Simulation summary

formula  symmetry  method  average volume per atom [Å^3/atom]
B₂La₃N₄  #71  r2SCAN  14.2
In₂Mg₂S₄Se  #164  vdW-DF3-opt2  23.1
AsCd₂P₃Sn₂  #5  HSE06  26.2
CuGa₃Sc₃  #12  r2SCAN  18.4
N₇OTi₈  #225  r2SCAN  9.5
BaCuSi  #198  rev-vdW-DF2  24.0
CsNbTe₃  #186  r2SCAN+rVV10  35.7
BiCdO3  R3  r2SCAN  14.4
La₄OsSi  #15  r2SCAN  29.6
AgSn₂Te₃  #164  r2SCAN  29.2
In₃Se₂Te₂  #166  rev-vdW-DF2  28.3
Fe₃Mg₃O₁₆P₄  #1  r2SCANh  12.3
C14 Fe₂Nb  -  r2SCAN  13.7
La₃S₆Sn  #8  r2SCAN+rVV10  26.6
AgBaLuSe₃  #63  r2SCAN+rVV10  26.0
Pd4AuB  C2/m  r2SCAN  14.3
Ca₃La₂O₁₂Sb₂Sr  #1  r2SCANh  13.8
AuLi₂Zn  #216  r2SCAN  14.6
In₃S₂Se₂  #12  r2SCAN+rVV10  25.2
BaGa₂Se₆Si  #1  r2SCANh  26.9
ScNbN2  P63/mmc  r2SCAN  10.8
ordered Cd₀.₂₅Zn₀.₇₅S  #31  HSE06  21.2
Li₄Si₄Th₃  #71  r2SCAN  19.7
ordered Mg₂.₅Zn₀.₅N₂  #59  r2SCAN+rVV10  12.1